Simulation summary

HSE06 on r2SCAN geometries gives a Zn atom (bonded to 4 O; 3.94 Å from the defect) at an O vacancy (charge 0; the missing O was bonded to 2 In and 1 Zn; nearest metals In at 1.7 Å, In at 2.2 Å, Zn at 2.4 Å, In at 3.0 Å and In at 3.1 Å) in amorphous phase of In-Ga-Zn-O with 2:1:3 cation stoichiometry (remark: such values missed their lab check; a learned potential made the glass) a quadrupole coupling C_Q of ⁶⁷Zn of -14.1 MHz.
HSE06 on r2SCAN geometries gives a Zn atom (bonded to 4 O; 3.03 Å from the defect) (the higher in coupling of 2 such) at an O vacancy (charge 0; the missing O was bonded to 4 Zn; nearest metals Zn at 1.2 Å, Zn at 1.5 Å, Zn at 2.6 Å, Zn at 3.0 Å and Zn at 3.0 Å) in In-Zn-O in the amorphous phase (In:Zn at. ratio 1:3) (remark: such values missed their lab check; a learned potential made the glass; it may ionize in a larger cell; includes a lasting rearrangement of the glass) a quadrupole coupling C_Q of ⁶⁷Zn of 25.3 MHz.
r2SCAN meta-GGA predicts that a Zn atom (bonded to 4 O at 1.96 to 2.04 Å) (the higher in coupling of 2 such) in In-Zn-O in the amorphous phase (In:Zn at. ratio 1:2) (pristine, quenched model 4) (remark: such values missed their lab check; a learned potential made the glass) has a quadrupole coupling C_Q of ⁶⁷Zn of 17.9 MHz and a field-gradient asymmetry η of 0.46.
HSE06 on r2SCAN geometries gives a Zn atom (bonded to 4 O; 2.52 Å from the defect) at interstitial H (charge +1; as a hydroxyl; nearest metals Zn at 2.4 Å, Ga at 2.5 Å, Zn at 2.5 Å, In at 2.9 Å and In at 3.1 Å) in amorphous phase of In-Ga-Zn-O with 3:2:1 cation stoichiometry (remark: such values missed their lab check; a learned potential made the glass) a quadrupole coupling C_Q of ⁶⁷Zn of 14.4 MHz.
r2SCAN meta-GGA predicts that a Zn atom (bonded to 4 O and 1 H; to 4 O without the defect; 2.01 Å from the defect) at an O vacancy holding one H (charge -1; as H on metal; the missing O was bonded to 1 Ga and 3 Zn; nearest metals Zn at 1.6 Å, Zn at 1.8 Å, Ga at 1.9 Å, Zn at 2.0 Å and In at 3.4 Å) in amorphous InGaZnO4 (remark: such values missed their lab check; a learned potential made the glass; metals trap two of the electrons, and in HSE06 such forms are almost never as stable as charge +1; the sign means little, as η is near 1) has a quadrupole coupling C_Q of ⁶⁷Zn of 20.9 MHz and a field-gradient asymmetry η of 0.99.
LAK on r2SCAN geometries gives a Zn atom (bonded to 3 O and 1 H; to 4 O without the defect; 1.73 Å from the defect) at an O vacancy holding two H (charge 0; as two H on metals; the missing O was bonded to 2 In and 2 Zn; nearest metals In at 2.1 Å, Zn at 2.3 Å, In at 2.4 Å, Zn at 2.6 Å and Zn at 3.7 Å) in amorphous phase of In-Ga-Zn-O with 5:1:3 cation stoichiometry (remark: such values missed their lab check; a learned potential made the glass) a quadrupole coupling C_Q of ⁶⁷Zn of -36.3 MHz.
r2SCAN meta-GGA predicts that a Zn atom (bonded to 3 O and 1 H; to 4 O without the defect; 1.98 Å from the defect) at an O vacancy holding two H (charge +2; as one H on metal and a hydroxyl; the missing O was bonded to 4 Zn; nearest metals Zn at 1.9 Å, Zn at 1.9 Å, Zn at 2.0 Å, Zn at 2.0 Å and Ga at 3.6 Å) in amorphous In-Ga-Zn oxide (In:Ga:Zn = 5:1:6) (remark: such values missed their lab check; a learned potential made the glass) has a quadrupole coupling C_Q of ⁶⁷Zn of 30.9 MHz and a field-gradient asymmetry η of 0.68.
r2SCAN meta-GGA predicts that a Zn atom (bonded to 4 O at 1.94 to 2.05 Å) in Ga-Zn-O in the amorphous phase (Ga:Zn at. ratio 2:1) (pristine, quenched model 5) (remark: such values missed their lab check; a learned potential made the glass) has a quadrupole coupling C_Q of ⁶⁷Zn of -20.8 MHz and a field-gradient asymmetry η of 0.63.
r2SCAN meta-GGA predicts that a Zn atom (bonded to 4 O at 1.92 to 2.04 Å) in In-Zn-O in the amorphous phase (In:Zn at. ratio 1:5) (pristine, quenched model 5) (remark: such values missed their lab check; a learned potential made the glass) has a quadrupole coupling C_Q of ⁶⁷Zn of 23.1 MHz and a field-gradient asymmetry η of 0.14.
r2SCAN meta-GGA gives a Zn atom (neighbours O at 1.92, 1.99, 2.06 and 2.27 Å; nearest metal Ga at 2.84 Å; 2.79 Å from the defect) at interstitial H (charge +1; as a hydroxyl; nearest metals Zn at 2.3 Å, Zn at 2.5 Å, Ga at 2.6 Å, Zn at 2.8 Å and Ga at 2.9 Å) in Ga-Zn-O in the amorphous phase (Ga:Zn at. ratio 1:2) (remark: such values missed their lab check; a learned potential made the glass; includes a lasting rearrangement of the glass) a quadrupole coupling C_Q of ⁶⁷Zn of 32.5 MHz and a field-gradient asymmetry η of 0.80.
HSE06 on r2SCAN geometries predicts that a Zn atom (bonded to 4 O at 1.92 to 2.07 Å) in amorphous phase of In-Ga-Zn-O with 1:3:6 cation stoichiometry (pristine, quenched model 7) (remark: such values missed their lab check; a learned potential made the glass) has a quadrupole coupling C_Q of ⁶⁷Zn of 25.2 MHz.
LAK on r2SCAN geometries gives a Zn atom (bonded to 5 O; 2.69 Å from the defect) at an O vacancy (charge 0; the missing O was bonded to 2 Ga and 1 Zn; nearest metals Ga at 1.2 Å, Ga at 1.7 Å, Zn at 2.7 Å, Ga at 3.1 Å and Zn at 3.3 Å) in Ga-Zn-O in the amorphous phase (Ga:Zn at. ratio 1:1) (remark: such values missed their lab check; a learned potential made the glass) a quadrupole coupling C_Q of ⁶⁷Zn of -30.0 MHz.
LAK on r2SCAN geometries predicts that a Zn atom (bonded to 4 O; 2.55 Å from the defect) at an O vacancy with one H 3.4 Å away (charge -1; as H on metal; the missing O was bonded to 1 In, 1 Ga and 2 Zn; the metals nearest to the vacant site are In at 1.4 Å, In at 2.1 Å, In at 2.1 Å, Zn at 3.0 Å and Ga at 3.4 Å) in amorphous phase of In-Ga-Zn-O with 4:2:3 cation stoichiometry (remark: such values missed their lab check; a learned potential made the glass; metals trap two of the electrons, and in HSE06 such forms are almost never as stable as charge +1) has a quadrupole coupling C_Q of ⁶⁷Zn of 46.8 MHz.
HSE06 on r2SCAN geometries gives a Zn atom (bonded to 4 O at 1.94 to 1.97 Å) in Ga-Zn-O in the amorphous phase (Ga:Zn at. ratio 1:5) (pristine, quenched model 7) (remark: such values missed their lab check; a learned potential made the glass) a quadrupole coupling C_Q of ⁶⁷Zn of -9.7 MHz.
LAK on r2SCAN geometries predicts that a Zn atom (bonded to 4 O; to 5 O without the defect; 3.60 Å from the defect) at interstitial H (charge -1; as a hydroxyl; nearest metals Ga at 2.3 Å, Ga at 2.4 Å, In at 2.7 Å, In at 2.8 Å and In at 3.0 Å) in amorphous phase of In-Ga-Zn-O with 2:3:1 cation stoichiometry (remark: such values missed their lab check; a learned potential made the glass; metals trap two of the electrons, and in HSE06 such forms are almost never as stable as charge +1; includes a lasting rearrangement of the glass) has a quadrupole coupling C_Q of ⁶⁷Zn of 18.7 MHz.
r2SCAN meta-GGA gives a Zn atom (bonded to 4 O at 1.96 to 2.00 Å) in amorphous In-Ga-Zn oxide (In:Ga:Zn = 2:1:2) (defect-free, quenched sample 6) (remark: such values missed their lab check; a learned potential made the glass) a quadrupole coupling C_Q of ⁶⁷Zn of 11.9 MHz and a field-gradient asymmetry η of 0.75.
LAK on r2SCAN geometries gives a Zn atom (bonded to 4 O; 3.94 Å from the defect) at an O vacancy (charge +2; the missing O was bonded to 4 Zn; nearest metals Zn at 2.2 Å, Zn at 2.5 Å, Zn at 2.6 Å, Ga at 3.3 Å and Ga at 3.6 Å) in amorphous phase of In-Ga-Zn-O with 1:1:2 cation stoichiometry (remark: such values missed their lab check; a learned potential made the glass; the sign means little, as η is near 1) a quadrupole coupling C_Q of ⁶⁷Zn of 21.1 MHz.
r2SCAN meta-GGA gives a Zn atom (bonded to 5 O; 3.84 Å from the defect) at an O vacancy holding one H (charge +1; as H on metal; the missing O was bonded to 2 Ga and 2 Zn; nearest metals Zn at 1.7 Å, Ga at 1.9 Å, Ga at 2.3 Å, Zn at 2.4 Å and Ga at 3.4 Å) in amorphous phase of In-Ga-Zn-O with 1:3:2 cation stoichiometry (remark: such values missed their lab check; a learned potential made the glass) a quadrupole coupling C_Q of ⁶⁷Zn of -9.1 MHz and a field-gradient asymmetry η of 0.48.
HSE06 on r2SCAN geometries gives a Zn atom (bonded to 5 O at 2.02 to 2.14 Å) in amorphous phase of In-Ga-Zn-O with 1:4:1 cation stoichiometry (pristine, quenched model 5) (remark: such values missed their lab check; a learned potential made the glass) a quadrupole coupling C_Q of ⁶⁷Zn of 17.7 MHz.
HSE06 on r2SCAN geometries predicts that a Zn atom (bonded to 4 O; 3.29 Å from the defect) at an O vacancy (charge 0; the missing O was bonded to 3 In; nearest metals In at 2.0 Å, In at 2.3 Å, In at 2.6 Å, Zn at 3.2 Å and Zn at 3.3 Å) in amorphous In-Zn oxide (In:Zn = 1:1) (remark: such values missed their lab check; a learned potential made the glass; it may ionize in a larger cell; the sign means little, as η is near 1) has a quadrupole coupling C_Q of ⁶⁷Zn of -27.9 MHz.
HSE06 on r2SCAN geometries predicts that a Zn atom (bonded to 4 O; 3.58 Å from the defect) at an O vacancy holding one H (charge +1; as H on metal; the missing O was bonded to 3 Ga; nearest metals Ga at 1.9 Å, Ga at 2.0 Å, Ga at 2.1 Å, Ga at 3.0 Å and Ga at 3.5 Å) in Ga-Zn-O in the amorphous phase (Ga:Zn at. ratio 5:1) (remark: such values missed their lab check; a learned potential made the glass) has a quadrupole coupling C_Q of ⁶⁷Zn of -28.0 MHz.
LAK on r2SCAN geometries gives a Zn atom (bonded to 4 O; to 5 O without the defect; 2.84 Å from the defect) at interstitial H (charge +1; as a hydroxyl; nearest metals In at 2.6 Å, In at 2.6 Å, In at 2.6 Å, In at 2.8 Å and Zn at 2.8 Å) in In-Zn-O in the amorphous phase (In:Zn at. ratio 5:1) (remark: such values missed their lab check; a learned potential made the glass; includes a lasting rearrangement of the glass) a quadrupole coupling C_Q of ⁶⁷Zn of -22.5 MHz.
HSE06 on r2SCAN geometries predicts that a Zn atom (bonded to 4 O; 2.47 Å from the defect) (the higher in coupling of 2 such) at interstitial H (charge -1; as a hydroxyl; nearest metals Zn at 2.4 Å, Zn at 2.5 Å, Zn at 2.5 Å, Zn at 2.6 Å and In at 3.0 Å) in In-Zn-O in the amorphous phase (In:Zn at. ratio 2:1) (remark: such values missed their lab check; a learned potential made the glass; it may ionize in a larger cell; metals trap two of the electrons, and in HSE06 such forms are almost never as stable as charge +1) has a quadrupole coupling C_Q of ⁶⁷Zn of 15.0 MHz.
LAK on r2SCAN geometries predicts that a Zn atom (bonded to 4 O; 3.30 Å from the defect) at an O vacancy (charge +2; the missing O was bonded to 2 Ga and 1 Zn; nearest metals Ga at 1.9 Å, Zn at 2.3 Å, Ga at 2.6 Å, Zn at 3.2 Å and Zn at 3.2 Å) in amorphous phase of In-Ga-Zn-O with 1:2:1 cation stoichiometry (remark: such values missed their lab check; a learned potential made the glass) has a quadrupole coupling C_Q of ⁶⁷Zn of -8.5 MHz.
r2SCAN meta-GGA gives a Zn atom (neighbours O at 1.88, 2.08 and 2.11 Å; H at 1.63 Å; nearest metal Ga at 2.66 Å; 1.35 Å from the defect) at an O vacancy holding one H (charge -1; as H on metal; the missing O was bonded to 2 Ga and 2 Zn; nearest metals Zn at 1.3 Å, Ga at 1.9 Å, Ga at 2.4 Å, Zn at 2.5 Å and Zn at 2.9 Å) in amorphous phase of In-Ga-Zn-O with 1:1:4 cation stoichiometry (remark: such values missed their lab check; a learned potential made the glass; metals trap two of the electrons, and in HSE06 such forms are almost never as stable as charge +1) a quadrupole coupling C_Q of ⁶⁷Zn of -33.7 MHz and a field-gradient asymmetry η of 0.33.
r2SCAN meta-GGA predicts that a Zn atom (bonded to 4 O at 1.97 to 2.03 Å) in amorphous phase of In-Ga-Zn-O with 2:1:1 cation stoichiometry (pristine, quenched model 8) (remark: such values missed their lab check; a learned potential made the glass) has a quadrupole coupling C_Q of ⁶⁷Zn of 22.6 MHz and a field-gradient asymmetry η of 0.12.